Sn2SSe (R3m) was studied in DFT (LDA), where its energy of formation equals -0.42 eV/atom.
Within r2SCAN+rVV10, TiMo2TaTe8 (P-6m2) is found to have an energy of formation of -0.42 eV/atom.
Within DFT (LDA), Ag5Si (P-62m) is found to have an energy of formation of 0.07 eV/atom.
Within r2SCAN+rVV10, tetragonal Ni12AlAs3 (P4/mmm) is found to have an energy of formation of -0.22 eV/atom.